DFT results

Task: estimate the DFT (r2SCAN) result for MgCuF4 (space group P2_1/c, #14) (remark: without LO-TO splitting).
Answer: ω_max(Γ) 554 cm⁻¹